According to r²SCAN+rVV10, amorphous ITO (In:Sn = 72:28) (remark: a learned potential made the glass) has a vibrational specific heat (harmonic, T = 100 K) of 0.160 J g⁻¹ K⁻¹, a vibrational specific heat (harmonic, T = 150 K) of 0.235 J g⁻¹ K⁻¹, a vibrational specific heat (harmonic, T = 200 K) of 0.291 J g⁻¹ K⁻¹, a vibrational specific heat (harmonic, T = 250 K) of 0.333 J g⁻¹ K⁻¹, a vibrational specific heat (harmonic, T = 300 K) of 0.363 J g⁻¹ K⁻¹ and a vibrational specific heat (harmonic, T = 400 K) of 0.399 J g⁻¹ K⁻¹.
At the r²SCAN level, Co2Fe2Y glass (remark: a learned potential made the glass) shows a vibrational specific heat (harmonic, T = 500 K) of 0.382 J g⁻¹ K⁻¹ and a vibrational specific heat (harmonic, T = 600 K) of 0.385 J g⁻¹ K⁻¹.
At the r²SCAN+rVV10 level, amorphous (Ti0.88Hf0.12)O2 (remark: a learned potential made the glass) shows a vibrational specific heat (harmonic, T = 500 K) of 0.687 J g⁻¹ K⁻¹ and a vibrational specific heat (harmonic, T = 600 K) of 0.713 J g⁻¹ K⁻¹.
At the r²SCAN+rVV10 level, amorphous Ge50Si11Sb9S30 (remark: a learned potential made the glass) shows a vibrational specific heat (harmonic, T = 100 K) of 0.234 J g⁻¹ K⁻¹, a vibrational specific heat (harmonic, T = 150 K) of 0.300 J g⁻¹ K⁻¹, a vibrational specific heat (harmonic, T = 200 K) of 0.338 J g⁻¹ K⁻¹, a vibrational specific heat (harmonic, T = 250 K) of 0.361 J g⁻¹ K⁻¹, a vibrational specific heat (harmonic, T = 300 K) of 0.375 J g⁻¹ K⁻¹ and a vibrational specific heat (harmonic, T = 400 K) of 0.391 J g⁻¹ K⁻¹.
According to r²SCAN+rVV10, amorphous Al2SiO5 (remark: a learned potential made the glass) has a vibrational specific heat (harmonic, T = 500 K) of 1.00 J g⁻¹ K⁻¹ and a vibrational specific heat (harmonic, T = 600 K) of 1.06 J g⁻¹ K⁻¹.
At the r²SCAN+rVV10 level, amorphous Si21.8O58.8B3.4K11.8Ca2.5Mg1.6 (remark: a learned potential made the glass) shows a vibrational specific heat (harmonic, T = 500 K) of 0.929 J g⁻¹ K⁻¹ and a vibrational specific heat (harmonic, T = 600 K) of 0.979 J g⁻¹ K⁻¹.
At the r²SCAN+rVV10 level, amorphous Ge31Se69 (remark: a learned potential made the glass) shows a vibrational specific heat (harmonic, T = 500 K) of 0.317 J g⁻¹ K⁻¹ and a vibrational specific heat (harmonic, T = 600 K) of 0.319 J g⁻¹ K⁻¹.
At the r²SCAN+rVV10 level, amorphous Se-Ge-S (39 at.% Ge and 8 at.% S, balance Se) (remark: a learned potential made the glass) shows a vibrational specific heat (harmonic, T = 500 K) of 0.335 J g⁻¹ K⁻¹ and a vibrational specific heat (harmonic, T = 600 K) of 0.337 J g⁻¹ K⁻¹.
At the r²SCAN+rVV10 level, amorphous zinc gallium oxide (Zn0.62Ga0.38O1.19) (remark: a learned potential made the glass) shows a vibrational specific heat (harmonic, T = 100 K) of 0.229 J g⁻¹ K⁻¹, a vibrational specific heat (harmonic, T = 150 K) of 0.325 J g⁻¹ K⁻¹, a vibrational specific heat (harmonic, T = 200 K) of 0.399 J g⁻¹ K⁻¹, a vibrational specific heat (harmonic, T = 250 K) of 0.454 J g⁻¹ K⁻¹, a vibrational specific heat (harmonic, T = 300 K) of 0.494 J g⁻¹ K⁻¹ and a vibrational specific heat (harmonic, T = 400 K) of 0.545 J g⁻¹ K⁻¹.
At the r²SCAN+rVV10 level, amorphous Hf59Al41 oxide (remark: a learned potential made the glass) shows a vibrational specific heat (harmonic, T = 100 K) of 0.128 J g⁻¹ K⁻¹, a vibrational specific heat (harmonic, T = 150 K) of 0.200 J g⁻¹ K⁻¹, a vibrational specific heat (harmonic, T = 200 K) of 0.261 J g⁻¹ K⁻¹, a vibrational specific heat (harmonic, T = 250 K) of 0.308 J g⁻¹ K⁻¹, a vibrational specific heat (harmonic, T = 300 K) of 0.344 J g⁻¹ K⁻¹ and a vibrational specific heat (harmonic, T = 400 K) of 0.391 J g⁻¹ K⁻¹.
At the r²SCAN+rVV10 level, amorphous (Si0.7Ge0.3)O2 (remark: a learned potential made the glass; the cells have voids) shows a vibrational specific heat (harmonic, T = 100 K) of 0.243 J g⁻¹ K⁻¹, a vibrational specific heat (harmonic, T = 150 K) of 0.370 J g⁻¹ K⁻¹, a vibrational specific heat (harmonic, T = 200 K) of 0.474 J g⁻¹ K⁻¹, a vibrational specific heat (harmonic, T = 250 K) of 0.561 J g⁻¹ K⁻¹, a vibrational specific heat (harmonic, T = 300 K) of 0.633 J g⁻¹ K⁻¹ and a vibrational specific heat (harmonic, T = 400 K) of 0.743 J g⁻¹ K⁻¹.
According to r²SCAN+rVV10, amorphous Sb-S-As (31 at.% S and 19 at.% As, balance Sb) (remark: a learned potential made the glass) has a vibrational specific heat (harmonic, T = 500 K) of 0.287 J g⁻¹ K⁻¹ and a vibrational specific heat (harmonic, T = 600 K) of 0.289 J g⁻¹ K⁻¹.